Simulation summary

Within DFT (PBE), I substituting for S in Cd2SSe (P4/mmm) (1 in 8) (remark: doubtful: it includes the strain energy of another functional's geometry) is found to have a substitution energy of 0.1 eV.
A Nb-for-Hf substitution (Nb_Hf) (site 2 of 2) in orthorhombic WHfO₄ (Pmmm, no. 47) (1 out of 6) was studied in r2SCAN meta-GGA (remark: doubtful: the cells may differ in a second way, such as a distortion that only some of them made, so their differences needn't come from the stated change), where its substitution energy equals 2.4 eV.
Within PET-MAD-S 1.6 (machine-learned potential), a Cu-for-Hg substitution (Cu_Hg) in orthorhombic ordered Zn₀.₅Hg₀.₅S₀.₅Se₀.₅ (Pmm2, no. 25) (1 out of 8) is found to have a substitution energy of 0.1 eV.
Within DFT (PBE), a Mg-for-Co substitution (Mg_Co) in rhombohedral Li₂Co₃NbO₈ (R3̄m, no. 166) (1 out of 6) is found to have a substitution energy of -3.0 eV.